First-principles data

Within r2SCAN with HSE06 band edges, a ZrRh3/GaN (0001) Schottky junction (remark: this method failed its lab check) is found to have a Φ_Bn of 1.41 eV and a Φ_Bp of 1.74 eV. Within r2SCAN+rVV10 with HSE06 band edges, P-3m1 TiSe2(0001) on R-3 In6WO12(0001) (remark: this method failed a lab check: a barrier's change between two metals on one substrate) is found to have a Φ_Bn of 1.62 eV and a Φ_Bp of 2.10 eV. Within r2SCAN+rVV10, TaSi2 (10-10) grown on ZrSe3 (001) is found to have a minimum distance across the interface d_min of 2.60 Å and an interfacial dipole of -1.18 eV. P-3m1 HfS2(0001) on C2/m Ga4GeO8(001) was studied in r2SCAN+rVV10, where its ideal work of separation (W_sep) equals 0.31 J/m^2, its minimum distance across the interface d_min equals 2.85 Å and its interfacial dipole equals -0.01 eV. Within r2SCAN+rVV10 with HSE06 band edges, PtO2 (010) on top of Cs2GeF6 (110) is found to have a valence-band edge of PtO2 above that of Cs2GeF6 of 3.96 eV and a conduction-band edge of PtO2 above that of Cs2GeF6 of -2.72 eV. Within r2SCAN with HSE06 band edges, a largely disordered LaTa gate electrode on amorphous Al2O3, interfacial oxygen 2 nm⁻² (remark: a learned potential made the glass; doubtful) is found to have a Φ_Bp of 5.019 eV. interfacial phosphorus impurity on silicon lattice sites, NiSi(100) on Si(111) (1.3 × 10¹⁴ atoms per square centimeter) was studied in DFT-HSE06 (remark: an idealized interface; the same calculation in r2SCAN failed its lab check), where its change in n-type Schottky barrier height (doped − undoped) equals -0.09 eV. Within r2SCAN+rVV10, ErMg (110) grown on Bi3Se4 (0001) is found to have an ideal work of separation (W_sep) of 2.65 J/m^2, a minimum distance across the interface d_min of 2.52 Å and a contact potential of -0.90 eV.